aluminum nitride AlN, nitrogen interstitial adjacent to a nitrogen interstitial (N_i–N_i), charge -1, spin 1/2, about C1 symmetry, nucleus: N with 1 N at 1.33 Å and 3 Al at 1.90 to 2.04 Å, part of the defect and with the most spin by r2SCAN on HSE06 geometries (remark: in a test radical the isotropic part was over 25% off the all-electron value) → isotropic hyperfine parameter A_iso of ¹⁴N 28.7 MHz, nitrogen-14 anisotropic hyperfine parameter (A∥ − a)/2 28.0 MHz